1. gas-phase reaction Al(CH3)3 + SiH(NH2)3 → AlH(CH3)2 + Si(CH3)(NH2)3, second reactant: a molecular model of a hydride on nitride; surface modeled: silicon nitride: r2SCAN-D4//ωB97X-D3(BJ) (remark: not checked against measurements; another of the model's groups binds in the highest saddle, which may lie too low) enthalpy of the singlet transition state relative to the separated reactants at 298 K 29.9 kJ/mol
2. φ-AgIn2, (101)-oriented single crystal, current direction [11-1], completely diffuse boundary scattering at the surfaces: r2SCAN + a Boltzmann size-effect model (remark: not checked against measurements; its bulk resistivity comes from a calculation that missed its lab check) resistivity at 295 K for a film thickness of 5 nm 20.9 μΩ·cm, resistivity at 295 K for a film thickness of 10 nm 16.9 μΩ·cm, resistivity at 295 K for a film thickness of 20 nm 14.8 μΩ·cm
3. amorphous HfO2 with 6.7 OH per nm², reaction [C5H7O2]* + MoCl5 → Cl* + [C5H7O2]MoCl4* at a full inhibitor layer of acetylacetone (enol) (bound by Hacac + OH* → C5H7O2* + H2O; 3.3 per nm²), less one molecule per cell,, 1.19 nm² cell, gas at 10 Pa: transition-state theory on rev-vdW-DF2//r2SCAN+rVV10 (remark: not checked against measurements; its electronic state is in doubt; one patch of a glass that a learned potential made; the product can fall back, so it assumes a further step that takes 1 s; with estimated vibrations) log10 of the net rate per site in s⁻¹ at 250 °C, ignoring competing reactions -13.8, log10 of the net rate per site in s⁻¹ at 400 °C, ignoring competing reactions -13.8, log10 of the net rate per site in s⁻¹ at 550 °C, ignoring competing reactions -13.8
4. SiMe3(NH2) adsorbed on hydroxylated α-Al2O3(0001), with 15.3 bridging OH per nm², molecular adsorption, coverage 0.73 nm⁻²: rev-vdW-DF2//r2SCAN+rVV10 (remark: not checked against measurements) E_ad (negative values indicate attraction to the surface) -0.64 eV
5. WBr5 adsorbed on W(110): detailed balance with unit sticking on r2SCAN+rVV10//rev-vdW-DF2 (remark: the same calculation in rev-vdW-DF2 missed its lab check on binding energies; some starts fell apart, so it may be short-lived) base-10 logarithm of the desorption rate constant in s⁻¹ at 200 °C -52.9, base-10 logarithm of the desorption rate constant in s⁻¹ at 300 °C -40.5, base-10 logarithm of the desorption rate constant in s⁻¹ at 400 °C -31.9
6. asymmetric 53° grain boundary (12 -10 -2 3)/(-4 -6 10 13) in hcp Ru with interstitial O, rank 47 among 161 sites, lowest MLIP energy first, solute density 0.77 nm⁻²: DFT-PBEsol (remark: not checked against measurements) impurity segregation energy from the most stable site in the ruthenium bulk (negative if the impurity is bound) -1.34 eV
7. amorphous In-Ga oxide (In:Ga = 3:1), In atom (bonded to 4 O and 1 H; to 5 O without the defect; 1.93 Å from the defect) at an O vacancy holding one H (charge -1; as H on metal; the missing O was bonded to 2 In and 1 Ga; nearest metals In at 2.0 Å, In at 2.0 Å, In at 3.4 Å, In at 3.4 Å and In at 3.5 Å): LAK on r2SCAN geometries (remark: such values missed their lab check, which had only other elements; a learned potential made the glass; metals trap two of the electrons, and in HSE06 such forms are almost never as stable as charge +1) C_Q (e²qQ/h) of ¹¹⁵In -108 MHz
8. HfZrO4 [Pc], W on Hf's site, net spin 0 μB at charge +2 and 1 μB at charge +1: DFT-HSE06 charge-state transition level (2+/+) referenced to the VBM 3.06 eV, charge-state transition level (2+/+) under the CBM 2.55 eV
9. amorphous ternary oxide containing indium and zinc in a mole ratio of 1 to 1, O atom (bonded to 1 In and 2 Zn; to 2 In and 2 Zn without the defect; 3.45 Å from the defect) at an O vacancy (charge +2; the missing O was bonded to 4 In; nearest metals In at 2.3 Å, In at 2.3 Å, In at 2.3 Å, In at 2.5 Å and In at 3.3 Å): DFT-r2SCAN (remark: not checked against measurements; a learned potential made the glass; the structure isn't a minimum in HSE06; includes a lasting rearrangement of the glass; without the cell's charged background, about 0.2 eV higher per unit of positive charge; with the core hole its sign may differ) initial-state ΔBE(O 1s) vs. the O mean in the defect-free film -0.33 eV, initial-state O 1s core-level binding energy shift relative to the same atom in the defect-free structure -0.58 eV
10. clean TiN(100) slab, surface Ti atom (bonded to 5 N, and to C of the adsorbate; level with the adsorbate-free surface's top heavy atom) beside intact adsorbed CO, adsorbate coverage of 0.86 per nm²: r2SCAN ΔSCF on r2SCAN+rVV10 geometries (remark: its lab check passed, but had no case like this) E_B(Ti 2p3/2) − E_B(substrate Ti 2p3/2) -0.15 eV, ΔBE_initial(Ti 2p3/2) vs. substrate peak -0.17 eV, final-state contribution to the Ti 2p3/2 core-level shift relative to the substrate peak 0.02 eV
11. reaction Ni(dmap)2* → Ni(CH3N(CH3)CH2C(CH3)O)(dmap)* + H* on Si-terminated NiSi2(111), dmap: 1-dimethylamino-2-propoxide: optB88-vdW//rev-vdW-DF2 (remark: this method puts whole depositions too far uphill) surface reaction energy ΔE, each adsorbate in its own cell -1.55 eV
12. CH4 adsorbate on (2×1)-reconstructed diamond(100) terminated by one H per surface dimer atom, molecular adsorption, coverage 0.99 nm⁻²: r2SCAN+rVV10 shortest nonbonded C···H distance between adsorbate C and surface H 2.84 angstrom, largest change in d(C–H) from the free to the adsorbed molecule 0.002 angstrom
13. β-Si3N4 [P6_3/m, #176], magnesium-for-silicon substitution, most stable geometry for each charge state: DD-r2SCAN (remark: not checked against measurements) charge-state transition level (0/-) referenced to the VBM 1.09 eV, dε(0/-1)/dP, referenced to the VBM -3 meV/GPa, pressure coefficient of the (0/-1) transition level relative to the conduction band, as depth below the CBM 17 meV/GPa
14. amorphous Ga2O3, Ga atom (neighbours O at 1.87, 1.87, 1.93, 1.96 and 2.09 Å; nearest metal Ga at 2.96 Å; 4.58 Å from the defect) at an O vacancy holding one H (charge 0; as H on metal; the missing O was bonded to 3 Ga; nearest metals Ga at 1.8 Å, Ga at 2.0 Å, Ga at 2.2 Å, Ga at 3.2 Å and Ga at 3.3 Å): HSE06 on r2SCAN geometries (remark: a learned potential made the glass; this form is never the stable one in HSE06) N_s↑ − N_s↓ in the atom's PAW sphere 0.002 electrons, l = 1 projected spin population in the atom's PAW augmentation sphere 0.000 electrons, l = 2 spin population in the atom's PAW augmentation sphere 0.001 electrons
15. non-crystalline In–Ga–Zn oxide with [In]:[Ga]:[Zn] = 2:3:1, In atom (bonded to 5 O at 2.04 to 2.20 Å), quenched structure 1, no defects: HSE06 on r2SCAN geometries (remark: such values missed their lab check, which had only other elements; a learned potential made the glass) C_Q (e²qQ/h) of ¹¹⁵In 274 MHz
16. gas-phase reaction AlHMe2 → AlHMe + Me: a collision-limit estimate on CCSD(T)//PBE0-D3(BJ) (remark: not checked against measurements) upper-limit estimate of log10(k_∞ / s⁻¹) at T = 200 °C -19.9, upper-limit estimate of log10(k_∞ / s⁻¹) at T = 300 °C -13.3, upper-limit estimate of log10(k_∞ / s⁻¹) at T = 400 °C -8.6
17. α-cristobalite SiO2(101) slab with 4.9 single Si–OH groups per square nanometer of surface, reaction O-AlMe2* + OH → O-AlMe(OH)* + Me (ligand's substitution by a radical; following O-H* + AlMe3 → O-AlMe2* + CH4; the grafted Al is bonded to one O and one OH of the surface), calculated in a cell of 1.63 square nanometers: HSE06-D3(BJ)//r2SCAN+rVV10 with a CCSD(T) cluster correction (remark: not checked against measurements; an electron probably moves on adsorption; the surface has already gained unpaired spins) pre-reaction adsorption energy (negative = energetically favorable) -2.05 eV
18. elementary step CH2CHCHO* + * → CH2CHCO* + H* on Rh(111): harmonic transition-state theory on optB88-vdW//rev-vdW-DF2 (remark: the same calculation in rev-vdW-DF2 missed its lab check on barriers) log10 of the forward rate constant in s⁻¹ at 200 °C 10.4, log10 of the forward rate constant in s⁻¹ at 300 °C 10.9, log10 of the forward rate constant in s⁻¹ at 400 °C 11.3, log10 k_b (s⁻¹ per site, unit coverages) at 300 °C 8.1, log10 of the probability of reaction per surface impingement from the gas at 300 °C 0.0
19. extra Ru atom in organosilicate glass (SiCOH) with one methyl group to three Si, defect charge 0, ensemble average over cells: PBEsol on r2SCAN geometries (remark: not checked against measurements; the glass is a bond-switching model; a saddle is unconfirmed; a lower path may be missing) migration barrier over 10 Å from the lowest-energy site 2.06 eV
20. a free-standing (001) film of 6 cation layers cut from monoclinic (P21/c) ZrO2, 2×1 cell, bare: HSE06 on r2SCAN+rVV10 geometries (remark: not checked against measurements) E_surf (mean of both faces) 1.44 J/m^2, excess energy over the monoclinic bulk crystal (space group P21/c) 400.7 meV per cation, absolute vacuum-level difference between the two surfaces 0.00 eV
21. non-crystalline In–Ga–Zn oxide with [In]:[Ga]:[Zn] = 1:2:1, O atom (bonded to 2 Ga and 1 Zn at 1.79 to 2.01 Å), quenched structure 3, no defects: r2SCAN with semicore states (remark: such values missed their lab check; a learned potential made the glass) ¹⁷O QCC (C_Q) 4.98 MHz
22. gas-phase dissociative electron attachment e⁻ + Pt(MeCp) → Pt + MeCp⁻: ωB97M-V//ωB97X-D3(BJ) (remark: not checked against measurements; far from the other functionals; a ground state's spin is unsure) reaction threshold energy from thermochemistry at 0 K 0.73 eV
23. gaseous WHCl2⁺, triplet, cation of: dichlorohydridotungsten: ωB97X-D3(BJ) zero-point vibrational energy (ZPVE) 0.243 eV
24. non-crystalline In–Ga–Zn oxide with [In]:[Ga]:[Zn] = 5:1:6, O atom (bonded to 2 In and 1 Zn; 2.69 Å from the defect) at an O vacancy holding one H (charge -1; as H on metal; the missing O was bonded to 1 In, 1 Ga and 1 Zn; nearest metals Ga at 1.8 Å, Zn at 2.1 Å, In at 2.7 Å, In at 3.0 Å and Zn at 3.0 Å): LAK on r2SCAN geometries (remark: such values missed their lab check; a learned potential made the glass; it may ionize in a larger cell; metals trap two of the electrons, and in HSE06 such forms are almost never as stable as charge +1; includes a lasting rearrangement of the glass) ¹⁷O QCC (C_Q) 4.88 MHz